We ran PBEsol on CsRb5Au2Ge8 (Pmm2) (-1.6% biaxial strain in the (001) plane) and found that its volume per atom is 32 Å³/atom.